Calculations on the reaction HfI4 → HfI3* + I* on bare platinum(111) (slab cell with a surface area of 1.07 nm²) with r2SCAN+rVV10 (remark: its electronic state is in doubt) yield a QTAIM charge of the reacting Pt atom at the transition state of -0.05 e, a QTAIM charge of the reacting Hf atom at the transition state of 1.99 e and a QTAIM charge of the reacting I atom at the transition state of 0.02 e.